Computed values

ωB97X-D3(BJ) gives the transition state of the gas-phase abstraction RhH(CO)4 + NH2 → Rh(CO)4 + NH3 (doublet path) a r(Rh–H) for the bond being broken of 1.59 Å, a bond order (Mayer) of the Rh–H bond undergoing cleavage of 0.69, an incipient N–H bond distance of 1.95 Å and a Mayer bond order between the bond-forming N and H atoms of 0.11.